Calculated properties

rubidium silver holmium fluoride (Rb<sub>2</sub>AgHoF<sub>6</sub>) in P4/mmm
functional: GGA-PBEsol
formation energy: -2.86 eV/atom

TiSn<sub>3</sub>S<sub>6</sub>Se<sub>2</sub> in C2, (100) biaxial strain, ε = +1.6%
functional: r²SCAN
longest S bond length in the first coordination shell: 2.648 Å
relative change in the (100) interplanar spacing: -1.545 %

GaP in R-3m, +3% shear strain between [11-20] and [1-100]
functional: LDA
ΔE vs. the undeformed cell: 3.195 meV per atom
shear stress τ: 1.727 GPa

cesium manganese iron chloride (CsMnFeCl<sub>6</sub>) in P-31c
functional: HSE
remark: not the ground state; doubtful: it includes the strain energy of another functional's geometry
total energy with respect to the P312-ordered phase: -0.081 meV per atom

platinum palladium silicide (PtPdSi<sub>2</sub>) in P2<sub>1</sub>/m, biaxially strained by +3.6% in the (010) plane, cell otherwise fixed
functional: r²SCAN
mean density of states in a window of roughly ±0.2 eV centred on E<sub>F</sub>: 0.264 states/eV per atom
average in-plane stress (tensile positive): 11.44 GPa

AsSeCl in P2<sub>1</sub>/m
functional: LDA
theoretical bandgap energy: 0.94 eV

WPtS<sub>3</sub>Se in P3m1
functional: rVV10
bulk modulus B: 50 GPa

RhCo3Ni2Ga6 in I4/mmm, +1.5% biaxial strain in the (110) plane
functional: HSE
total magnetic moment per atom: 0.36 μ_B/atom

titanium molybdenum nitride (Ti<sub>2</sub>Mo<sub>2</sub>N<sub>3</sub>) in I4/mmm
functional: AM05
mean density of states in a window of roughly ±0.2 eV centred on E<sub>F</sub>: 0.391 states/eV per atom

tin gold hydride (SnAu<sub>2</sub>H<sub>8</sub>) in P-1, ε_[100] = -0.8%, uniaxial
functional: r2SCAN+D3(BJ)
remark: doubtful: the average over energy may be far from the value at the Fermi level itself, and can even change the other way
mean density of states in a window of roughly ±0.4 eV centred on E<sub>F</sub>: 0.035 states/eV per atom

copper scandium manganese selenide (CuSc<sub>4</sub>MnSe<sub>8</sub>) in R3m
functional: GGA-PBEsol
total magnetic moment per atom: 0.29 μ_B/atom

intermetallic Rb<sub>2</sub>K<sub>2</sub>ZnBi<sub>2</sub> in R-3m, lattice fixed to that of Cs<sub>2</sub>K<sub>2</sub>ZnBi<sub>2</sub>
functional: PBE0
theoretical smallest direct gap: 1.635 eV

Ga<sub>2</sub>AlN<sub>2</sub>Sb in P6<sub>3</sub>mc, under 1.5 GPa
functional: HSE06+D3(BJ)
theoretical bandgap energy: 0.00 eV

intermetallic Ta<sub>3</sub>Ni in Pm-3n
functional: MACE-MPA-0 (machine-learned potential)
formation energy: -0.08 eV/atom

aluminum scandium oxide (Al<sub>3</sub>ScO<sub>6</sub>) in R-3
functional: MACE-MPA-0 (machine-learned potential)
lowest optical phonon frequency at Γ (imaginary shown as negative): 43.44 cm⁻¹

intermetallic Sc<sub>4</sub>IrCo<sub>3</sub> in P4/mmm
functional: PBEsol+SOC
remark: doubtful: the average over energy may be far from the value at the Fermi level itself, and can even change the other way
mean density of states in a window of roughly ±0.2 eV centred on E<sub>F</sub>: 0.431 states/eV per atom

Ti2Co3Cu2 in R3m
functional: SevenNet-l3i5 (machine-learned potential)
C<sub>44</sub>: 31.97 GPa
Poisson's ratio from the Hill-averaged bulk and shear moduli: 0.425
longitudinal wave velocity of the polycrystalline aggregate: 5.253 km/s
transverse elastic wave velocity in the polycrystal: 1.900 km/s
Θ<sub>D</sub> (elastic): 276.1 K

Zn<sub>2</sub>In<sub>2</sub>N<sub>2</sub>SO in Pm
functional: MS1
remark: doubtful: the gap is so narrow that the bands may be crossed or inverted
theoretical smallest direct gap: 0.119 eV

Ga<sub>3</sub>B<sub>2</sub>SbN<sub>3</sub>As<sub>3</sub> in P31m
functional: r²SCAN
theoretical bandgap energy: 0.00 eV

Rh3ReAs4 in Pm, -1% biaxial strain in the (001) plane
functional: MS-B86bl
mean density of states in a window of roughly ±0.2 eV centred on E<sub>F</sub>: 0.497 states/eV per atom

Cr3C2 in Cmcm, +1.2% uniaxial strain along [010]
functional: HSE12
mean density of states in a window of roughly ±0.2 eV centred on E<sub>F</sub>: 0.333 states/eV per atom
ΔE vs. the undeformed cell: 1.839 meV per atom
uniaxial stress (tension positive): 5.731 GPa

AgCu<sub>2</sub>AsS<sub>4</sub> in Pmn2<sub>1</sub>
functional: r²SCAN
cell length a: 7.722 Å
unit-cell parameter b: 6.433 Å
lattice parameter c: 6.262 Å
mass per unit volume: 4.678 g/cm^3
average nearest-neighbor distance: 2.274 Å

intermetallic NpGa<sub>3</sub> in P4/mmm, +2.25% strain along the [110] axis, no transverse cell relaxation
functional: HSE
remark: not the ground state
theoretical bandgap energy: 0.00 eV

barium mercury phosphide (BaHgP) in P6<sub>3</sub>/mmc
functional: PET-OMat-S (machine-learned potential)
remark: doubtful: it relaxed to a cell whose proportions differ from the given one's by over 8%
V/N: 29.8 Å3/atom

intermetallic Ta<sub>2</sub>MoAl<sub>7</sub>Co in Cm
functional: r²SCAN
V/N: 15.0 Å3/atom

Sb<sub>2</sub>STe<sub>2</sub> in C2/m
functional: r2SCAN+D3(BJ)
average distance from the Sb site to its first coordination shell: 2.665 Å

Cs2Rb2Mg4Sb3As in I4mm, on the lattice of Cs2K2Mg4Sb3As
functional: r²SCAN
electron effective mass m*: 0.32 mₑ

intermetallic LaNi<sub>4</sub>Ag in F-43m
functional: OFR2
V/N: 14.4 Å3/atom

nickel nitride (Ni<sub>8</sub>N) in Fm-3m, magnetic ordering: ferromagnetic
functional: r²SCAN
remark: doubtful: it includes the strain energy of another functional's geometry
formation energy: 0.06 eV/atom

magnesium cadmium zinc telluride (Mg<sub>3</sub>Cd<sub>2</sub>ZnTe<sub>6</sub>) in P3m1
functional: GGA-PBEsol
formation energy: -0.59 eV/atom

In<sub>4</sub>GaB<sub>2</sub>P<sub>7</sub> in Imm2
functional: r²SCAN
theoretical smallest direct gap: 0.471 eV

intermetallic V<sub>4</sub>Pd<sub>4</sub>AgAu<sub>3</sub> in C2, (001) biaxial strain, ε = -0.5%
functional: r²SCAN
remark: doubtful
ΔE vs. the undeformed cell: 0.325 meV per atom
average in-plane stress (tensile positive): -0.634 GPa